| formula | case | theory | remark | result |
|---|---|---|---|---|
| underdense amorphous InGaZnO4 of density 5.53 g/cm³ | In atom (bonded to 5 O and 1 H; to 5 O without the defect; 2.02 Å from the defect) at interstitial H (charge -1; as H on metal; nearest metals In at 1.9 Å, In at 2.0 Å, Zn at 2.2 Å, Ga at 3.2 Å and Zn at 3.3 Å) | r²SCAN | such values missed their lab check, which had only other elements; a learned potential made the glass; usually not the lowest form at this charge | ¹¹⁵In NMR quadrupolar coupling parameter C_Q -166 MHz; asymmetry parameter η of the electric field gradient tensor 0.53 |
| amorphous 4:2:3 indium-gallium-zinc oxide | In atom (bonded to 6 O at 2.10 to 2.46 Å), quenched structure 2, no defects | HSE06 on r2SCAN geometries | such values missed their lab check, which had only other elements; a learned potential made the glass | ¹¹⁵In NMR quadrupolar coupling parameter C_Q -215 MHz |
| amorphous In-Ga-Zn oxide (In:Ga:Zn = 3:2:1) | In atom (bonded to 4 O; to 5 O without the defect; 2.71 Å from the defect) at an O vacancy holding one H (charge +1; as H on metal; the missing O was bonded to 2 In, 1 Ga and 1 Zn; nearest metals Ga at 1.9 Å, Zn at 2.5 Å, In at 2.7 Å, In at 3.1 Å and In at 3.6 Å) | HSE06 on r2SCAN geometries | such values missed their lab check, which had only other elements; a learned potential made the glass | ¹¹⁵In NMR quadrupolar coupling parameter C_Q -412 MHz |
| amorphous In-Ga-Zn oxide (In:Ga:Zn = 4:1:1) | In atom (bonded to 5 O; to 6 O without the defect; 2.61 Å from the defect) at interstitial H (charge +1; as a hydroxyl; nearest metals Zn at 2.3 Å, In at 2.6 Å, Ga at 2.7 Å, In at 2.7 Å and In at 2.9 Å) | LAK on r2SCAN geometries | such values missed their lab check, which had only other elements; a learned potential made the glass; includes a lasting rearrangement of the glass | ¹¹⁵In NMR quadrupolar coupling parameter C_Q 197 MHz |
| amorphous In-Ga-Zn oxide (In:Ga:Zn = 5:1:6) | In atom (bonded to 6 O at 2.08 to 2.45 Å), defect-free, quenched sample 3 | LAK on r2SCAN geometries | such values missed their lab check, which had only other elements; a learned potential made the glass | ¹¹⁵In NMR quadrupolar coupling parameter C_Q 227 MHz |
| amorphous In-Ga-Zn oxide (In:Ga:Zn = 2:1:2) | In atom (with a share of the trapped electrons; neighbours O at 2.16, 2.26, 2.28, 2.34 and 2.65 Å; nearest metal Ga at 2.59 Å; 4.85 Å from the defect) at interstitial H (charge -1; as a hydroxyl; nearest metals Zn at 2.3 Å, Ga at 2.5 Å, Ga at 2.5 Å, Zn at 2.6 Å and Zn at 2.8 Å) | LAK on r2SCAN geometries | such values missed their lab check, which had only other elements; a learned potential made the glass; metals trap two of the electrons, and in HSE06 such forms are almost never as stable as charge +1; the sign means little, as η is near 1 | ¹¹⁵In NMR quadrupolar coupling parameter C_Q 276 MHz; asymmetry parameter η of the electric field gradient tensor 0.96 |
| amorphous 2:2:1 indium-gallium-zinc oxide | In atom (bonded to 5 O at 2.06 to 2.24 Å), quenched structure 2, no defects | r²SCAN | such values missed their lab check, which had only other elements; a learned potential made the glass | ¹¹⁵In NMR quadrupolar coupling parameter C_Q 241 MHz; asymmetry parameter η of the electric field gradient tensor 0.65 |
| amorphous 3:1:2 indium-gallium-zinc oxide | In atom (with a share of the trapped electrons; neighbours O at 2.08, 2.16, 2.17 and 2.57 Å; nearest metal Zn at 3.14 Å; 3.02 Å from the defect) at interstitial H (charge -1; as a hydroxyl; nearest metals Zn at 2.5 Å, Ga at 2.9 Å, In at 2.9 Å, Ga at 2.9 Å and In at 3.0 Å) | LAK on r2SCAN geometries | such values missed their lab check, which had only other elements; a learned potential made the glass; it may ionize in a larger cell; metals trap two of the electrons, and in HSE06 such forms are almost never as stable as charge +1 | ¹¹⁵In NMR quadrupolar coupling parameter C_Q -211 MHz; asymmetry parameter η of the electric field gradient tensor 0.39 |
| amorphous 2:1:1 indium-gallium-zinc oxide | In atom (bonded to 6 O; 2.87 Å from the defect) at interstitial H (charge +1; as a hydroxyl; nearest metals In at 2.6 Å, Ga at 2.6 Å, In at 2.6 Å, Ga at 2.6 Å and In at 2.9 Å) | LAK on r2SCAN geometries | such values missed their lab check, which had only other elements; a learned potential made the glass; includes a lasting rearrangement of the glass | ¹¹⁵In NMR quadrupolar coupling parameter C_Q -154 MHz |
| amorphous 5:1:3 indium-gallium-zinc oxide | In atom (bonded to 5 O at 2.06 to 2.27 Å), quenched structure 2, no defects | HSE06 on r2SCAN geometries | such values missed their lab check, which had only other elements; a learned potential made the glass | ¹¹⁵In NMR quadrupolar coupling parameter C_Q 230 MHz |
| a-In-Zn-O (cation ratio In:Zn = 5:1) | In atom (bonded to 6 O; 3.99 Å from the defect) at an O vacancy holding one H (charge +1; as H on metal; the missing O was bonded to 4 In; nearest metals In at 2.2 Å, In at 2.3 Å, In at 2.5 Å, In at 2.7 Å and Zn at 2.9 Å) | HSE06 on r2SCAN geometries | such values missed their lab check, which had only other elements; a learned potential made the glass | ¹¹⁵In NMR quadrupolar coupling parameter C_Q -109 MHz |
| amorphous 3:1:1 indium-gallium-zinc oxide | In atom (bonded to 6 O; 3.08 Å from the defect) at interstitial H (charge +1; as a hydroxyl; nearest metals Zn at 2.4 Å, In at 2.6 Å, Ga at 2.7 Å, In at 3.1 Å and In at 3.1 Å) | HSE06 on r2SCAN geometries | such values missed their lab check, which had only other elements; a learned potential made the glass | ¹¹⁵In NMR quadrupolar coupling parameter C_Q 285 MHz |
| glassy In2O3 | In atom (with a share of the trapped electrons; neighbours O at 2.15, 2.17, 2.51 and 2.52 Å; nearest metal In at 3.09 Å; 1.71 Å from the defect) at an O vacancy (charge 0; the missing O was bonded to 3 In; nearest metals In at 1.7 Å, In at 2.1 Å, In at 2.3 Å, In at 3.3 Å and In at 4.0 Å) | LAK on r2SCAN geometries | such values missed their lab check, which had only other elements; a learned potential made the glass; the structure isn't a minimum in HSE06; it may ionize in a larger cell; the sign means little, as η is near 1 | ¹¹⁵In NMR quadrupolar coupling parameter C_Q -285 MHz; asymmetry parameter η of the electric field gradient tensor 0.86 |
| a-In-Ga-O (cation ratio In:Ga = 3:1) | In atom (bonded to 6 O at 2.10 to 2.34 Å), quenched structure 3, no defects | r²SCAN | such values missed their lab check, which had only other elements; a learned potential made the glass | ¹¹⁵In NMR quadrupolar coupling parameter C_Q -207 MHz; asymmetry parameter η of the electric field gradient tensor 0.23 |
| amorphous 10:1:1 indium-gallium-zinc oxide | In atom (bonded to 5 O; to 6 O without the defect; 2.34 Å from the defect) at an O vacancy holding two H (charge +2; as one H on metal and a hydroxyl; the missing O was bonded to 4 In; nearest metals In at 2.1 Å, In at 2.2 Å, In at 2.3 Å, In at 2.3 Å and In at 3.4 Å) | r²SCAN | such values missed their lab check, which had only other elements; a learned potential made the glass | ¹¹⁵In NMR quadrupolar coupling parameter C_Q 270 MHz; asymmetry parameter η of the electric field gradient tensor 0.50 |
| a-In-Zn-O (cation ratio In:Zn = 1:1) | In atom (bonded to 6 O; 3.77 Å from the defect) at interstitial H (charge -1; as a hydroxyl; nearest metals In at 2.6 Å, In at 2.7 Å, In at 2.7 Å, Zn at 2.9 Å and Zn at 3.1 Å) | r²SCAN | such values missed their lab check, which had only other elements; a learned potential made the glass; metals trap two of the electrons, and in HSE06 such forms are almost never as stable as charge +1; includes a lasting rearrangement of the glass | ¹¹⁵In NMR quadrupolar coupling parameter C_Q -103 MHz; asymmetry parameter η of the electric field gradient tensor 0.58 |
| a-In-Ga-O (cation ratio In:Ga = 1:2) | In atom (bonded to 5 O; to 6 O without the defect; 2.30 Å from the defect) at an O vacancy (charge 0; the missing O was bonded to 2 In and 2 Ga; nearest metals Ga at 1.5 Å, In at 1.9 Å, In at 2.3 Å, Ga at 2.5 Å and Ga at 3.4 Å) | HSE06 on r2SCAN geometries | such values missed their lab check, which had only other elements; a learned potential made the glass | ¹¹⁵In NMR quadrupolar coupling parameter C_Q 294 MHz |